Calculated properties

1. Ru(0001), with a quarter layer of O in hcp hollows (2×2), surface Ru atom (bonded to H, O and 9 Ru; 1.1 Å below the adsorbate-free surface's top heavy atom; one of 2 alike) beside reacted HBr (split into Br (on Ru) and H (on Ru)), coverage 0.99 per nm²: r2SCAN on r2SCAN+rVV10 geometries (remark: other products may be lower) Ru Bader charge (ground state) 0.28 e, net Bader charge of the core-ionized ruthenium atom, core-hole charge included -0.05 e
2. Cl in place of one Mo atom in the top plane of the Mo(110) surface, Cl relaxes off the site: BEEF-vdW on rescaled rev-vdW-DF2 geometries (remark: the same calculation in rev-vdW-DF2 missed its lab check on pure metals) E_f(Cl_Mo) vs. HCl(g) − 0.5 H2(g) and solid Mo -0.87 eV, energy of the impurity at this site relative to the same kind of site 4.4 Å deep (negative means more stable here) -4.79 eV
3. clean α-Al2O3(0001) surface, etch step *OH + *OH → *O + H2O(g) (H2O forming from OH and a neighbouring OH; once the site has reacted with 2 HBr), simulation box with 1.37 nm² in-plane area: RPBE//r2SCAN+rVV10 (remark: not checked against measurements; the product is barely a minimum) desorption energy of the gas-phase product 0.51 eV
4. amorphous SiO2 with an OH coverage of 4.1 nm⁻², etch step (*O)2SiF2 + HF(g) + H2O(g) → (*O)SiF3 + *OH + H2O(g) (HF breaking the Si-O back bond, with H2O as the proton's relay), site with one Si atom initially bonded to two F (1.58, 1.58 Å) and two O (1.59, 1.61 Å), 1.45 nm² surface cell: HSE06-D3(BJ)//r2SCAN+rVV10 (remark: not checked against measurements; one patch of a glass that a learned potential made; one site of one small amorphous model; the reference surface relaxed to a lower form; the surface is metastable, as it has a lower form) co-adsorption energy of both molecules before reaction (negative if bound) -1.21 eV, energy of reaction between the separated reactants and the separated products -0.31 eV, ΔE_rxn (separated reactants → separated products, most favourable site found) -0.48 eV, reaction energy from the separated reactants to the adsorbed products, before desorption -1.01 eV
5. silicon (Si), boron–iron complex (B_Si–Fe_i), charge 0, spin 3/2, about C3v symmetry, nucleus: Fe with 1 B at 2.26 Å and 9 Si at 2.40 to 2.81 Å, part of the defect and with the most spin: DD-PBE0 on HSE06 geometries N↑ − N↓ in the atom's Voronoi cell 2.470 electrons
6. decomposition of chemisorbed or physisorbed AlHCl2 to surface-bound AlCl2 and H on Al/Ir-terminated IrAl(110): RPBE//rev-vdW-DF2 (remark: a bond is so stretched that an adsorbate may be little more than its pieces) reaction barrier measured from the adsorbed reactant 0.19 eV
7. nitrogen adsorption system on fcc iridium (110) with one adsorbed atom per cell, surface area per cell: 125 Å²: r2SCAN + Boltzmann transport (remark: this method missed its lab check) diffuse scattering fraction 1 - p (0 for specular scattering) 0.573, direction-averaged (ρ − ρ_bulk)·d per surface of a thick film 4.00 μΩ cm nm, surface-scattering contribution to the resistivity–thickness product per surface, thick-film limit, current along [1-10] 3.10 μΩ cm nm, surface-scattering contribution to the resistivity–thickness product per surface, thick-film limit, current along [001] 4.90 μΩ cm nm, diffuse scattering cross-section per defect, σ_diff 12.0 Å², increase in ρt over the clean surface, normalized to 1 defect per nm² 0.84 μΩ cm nm
8. complex formed between WOCl4 and CH3 prior to the gas-phase abstraction yielding WOCl3 and CH3Cl, doublet state: PW6B95-D3(BJ)//ωB97X-D3(BJ) (remark: not checked against measurements; strong spin-orbit coupling is left out) enthalpy relative to the separated reactants at 298 K -23.9 kJ mol⁻¹
9. amorphous HfO2 with 6.7 OH per nm², reaction MoCl5 → MoCl4* + Cl* at a full inhibitor layer of ethanol (bound by EtOH + OH* → C2H5O* + H2O; 5.9 per nm²), 1.19 nm² cell, gas at 10 Pa: transition-state theory on HSE06-D3(BJ)//r2SCAN+rVV10 (remark: not checked against measurements; a product has no bond to the surface, and might desorb; a surface atom is drawn up, over an unknown barrier; from a constrained structure, not a true saddle; its electronic state is in doubt; one patch of a glass that a learned potential made; the product can fall back, so it assumes a further step that takes 1 s; with estimated vibrations) log10 of net reaction events per site per second at 250 °C, disregarding competing reactions -5.2, log10 of net reaction events per site per second at 400 °C, disregarding competing reactions -4.5, log10 of net reaction events per site per second at 550 °C, disregarding competing reactions -4.8
10. gaseous SiPhF2, name: difluoro(phenyl)silicon: binary-encounter-Bethe (BEB) theory on Hartree-Fock orbitals with an ωB97M-V threshold (remark: not checked against measurements) Maxwellian electron-impact ionization rate coefficient at T_e = 2 eV 4.6e-16 m³/s, Maxwellian electron-impact ionization rate coefficient at T_e = 3 eV 3.2e-15 m³/s, Maxwellian electron-impact ionization rate coefficient at T_e = 5 eV 1.9e-14 m³/s, Maxwellian electron-impact ionization rate coefficient at T_e = 10 eV 1e-13 m³/s
11. niobium phosphide (NbP) (space group I4_1md, no. 109), freestanding NW (wire axis ∥ [100], D = 1.21 nm), 24 atoms per unit cell, composition Nb12P12, T = 300 K, transport along the wire axis: PBEsol on rescaled r2SCAN geometries (remark: not checked against measurements) ballistic conductance G_b 5.90 G₀, ballistic conductance per unit area 0.404 ×10¹⁵ S/m², conductance per unit cross section relative to bulk in the ballistic limit 6.26, ratio of electrical conductivity to that of the bulk for a common constant relaxation time 3.14, percentage of ballistic conductance carried by majority-spin electrons 61 %
12. PdSiTi (space group Pnma, no. 62), at the r2SCAN equilibrium geometry, lattice constants ordered b < a < c: r2SCAN + Boltzmann transport with a constant relaxation time (remark: this method missed its lab check on Hall coefficients for a constant mean free path; a component's sign depends on the scattering that is assumed) ordinary R_H at 295 K (H ∥ a, low-field limit, negative if electron-like) -29.9 ×10⁻¹⁰ m³/C, 295 K ordinary Hall coeff. (low field, B along b, − for electrons, + for holes) 57.1 ×10⁻¹⁰ m³/C, ordinary Hall coefficient R_0 in the low-field limit (T = 295 K, H ∥ c, negative for electrons) -11.2 ×10⁻¹⁰ m³/C, ordinary ⟨R_H⟩ (295 K, B → 0, orientation average) 5.33 ×10⁻¹⁰ m³/C
13. clean tungsten (110) surface, reaction Ta(NMe2)5 → Ta(NMe2)4* + NMe2* (Ta(NMe2)5 = pentakis(dimethylamido)tantalum) at a full inhibitor layer of bis(dimethylamino)dimethylsilane (bound by SiMe2(NMe2)2 → SiC4H12N* + C2H6N*; 1.3 per nm²), 1.48 nm² supercell, gas pressure 10 Pa: transition-state theory on rev-vdW-DF2//r2SCAN+rVV10 (remark: not checked against measurements; a product has no bond to the surface, and might desorb; the inhibitors move aside, over an unknown barrier; with estimated vibrations) log10(k_−1/s⁻¹) for the reverse step at 250 °C -6.6
14. gas-phase dissociation SiH2MeCl⁻ → SiH2Me + Cl⁻: ωB97M-V//ωB97X-D3(BJ) (remark: not checked against measurements; the ion is at best metastable) energy of dissociation at 0 K 0.70 eV
15. gas-phase ion-pair formation e⁻ + ZrCl4(thf) → ZrCl4⁻ + THF⁺ + e⁻, thf: tetrahydrofuran: B2GP-PLYP-D3(BJ)//ωB97X-D3(BJ) (remark: not checked against measurements) thermodynamic threshold energy at 0 K 8.83 eV
16. the gas-phase reaction B(NEt2)3 + H2O → B(NEt2)2(OH) + HNEt2: PBE0-D3(BJ) (remark: not checked against measurements) reaction enthalpy change, ΔH_rxn (298 K) -30.1 kJ mol⁻¹, reaction entropy ΔS_r (298 K, 1 bar) 53 J/(mol K)
17. Ga2O3 in the amorphous phase, Ga atom (neighbours O at 1.80, 1.82, 1.84 and 1.85 Å; nearest metal Ga at 2.83 Å; 2.65 Å from the defect) at interstitial H (charge 0; as H on metal; nearest metals Ga at 1.8 Å, Ga at 2.2 Å, Ga at 2.6 Å, Ga at 2.8 Å and Ga at 3.4 Å): LAK on r2SCAN geometries (remark: a learned potential made the glass; this form is never the stable one in HSE06) l = 0 component of the spin population in the atom's PAW augmentation sphere -0.001 electrons, p contribution to the atom's net spin in its projector augmented-wave (PAW) sphere -0.002 electrons, d contribution to the atomic spin moment inside the PAW sphere 0.000 electrons
18. free-standing (101) slab of tetragonal (P42/nmc) ZrO2 with 6 cation layers, orientation given for a 3.6 × 3.6 × 5.2 Å bulk cell, uncapped, strontium doping in the outermost cation plane, 1 Sr in place of Zr with 1 oxygen vacancy per 45 Å² cell: one-shot HSE06 on r2SCAN+rVV10 orbitals and geometries (remark: the same calculation in r2SCAN+rVV10 missed its lab check; the doped film is only metastable with the dopants in the middle) segregation energy from the film's middle (negative if favorable) -1.881 eV per Sr
19. an intermediate of the gas-phase addition WOF4 + BH3 → WH(BH2O)F4, singlet, with both the old and the new bonds: ωB97M-V//ωB97X-D3(BJ) (remark: not checked against measurements) enthalpy relative to the separated reactants at 298 K -39.5 kJ mol⁻¹
20. amorphous InGaZnO4, O atom (bonded to 2 In and 1 Ga; 3.91 Å from the defect) at an O vacancy holding one H (charge -1; as H on metal; the missing O was bonded to 1 Ga and 2 Zn; nearest metals Ga at 1.7 Å, Zn at 1.9 Å, Zn at 2.1 Å, Ga at 3.2 Å and Ga at 3.6 Å): r²SCAN (remark: such values missed their lab check; a learned potential made the glass; it may ionize in a larger cell; metals trap two of the electrons, and in HSE06 such forms are almost never as stable as charge +1) electric quadrupole coupling constant C_Q of the O-17 nucleus -5.01 MHz, quadrupolar asymmetry parameter η_Q 0.72
21. cubic diamond (carbon), substitutional copper impurity, total spin moment of 2 μB in the +1 charge state and 3 μB in the 0 charge state: DD-r2SCAN (remark: the spin is unsure) mass-weighted lattice relaxation ΔQ between the +1 and 0 charge states 0.84 amu^½ Å, largest shift in atomic position between the relaxed +1 and 0 charge states 0.09 Å
22. t-phase HfO2 (P42/nmc) with 12.5% Al (cation-site basis) and 3.12% compensating O vacancies (O-site basis), polar-phase (111) in-plane lattice, ε_∥ = +2%, this phase in its lowest-energy epitaxial orientation, single quasirandom Hf28Al4O62 supercell: LDA (remark: the same calculation in r2SCAN+rVV10 missed its lab check; the tetragonal cell is distorted, and is tetragonal only on average) mean static k value at fixed strain 27.7, out-of-plane static permittivity at fixed strain, fourfold axis about 55° from the film normal 27.2, minimum principal value of the static relative permittivity tensor at fixed strain 18.3, intermediate principal static κ at fixed strain 28.2, maximum principal value of the clamped static dielectric tensor (constant strain) 36.5
23. β-phase Si3N4(0001) covered by 6.0 OH and 6.0 NH per nm², reaction N-H* + Hf(NMe2)4 → N-Hf(NMe2)3* + HNMe2 (Hf(NMe2)4 = tetrakis(dimethylamido)hafnium) at a full inhibitor layer of bis(dimethylamino)dimethylsilane (bound by SiMe2(NMe2)2 + H* → SiC4H12N* + C2H7N; 2.0 per nm²), less one molecule per cell,, 1.50 nm² of surface per supercell: ωB97M-V//r2SCAN+rVV10 (remark: not checked against measurements; other bonds change too; the slab has a lower form) ΔE_r for forming the adsorbed products from the non-interacting reactants -0.18 eV, E(separated products) − E(separated reactants) -0.61 eV
24. amorphous oxide with a metal composition of In:Ga:Zn = 4:1:1, O atom (neighbours Ga at 1.87 Å (which has 4 O), Ga at 1.88 Å (3 O), In at 2.15 Å (5 O); 3.97 Å from the defect) at an O vacancy holding one H (charge 0; as H on metal; the missing O was bonded to 3 In and 1 Ga; nearest metals In at 2.1 Å, In at 2.4 Å, Ga at 2.6 Å, In at 3.0 Å and In at 3.0 Å): r²SCAN (remark: a learned potential made the glass; this form is never the stable one in HSE06) l = 0 component of the spin population in the atom's PAW augmentation sphere 0.005 electrons, p contribution to the atom's net spin in its projector augmented-wave (PAW) sphere 0.054 electrons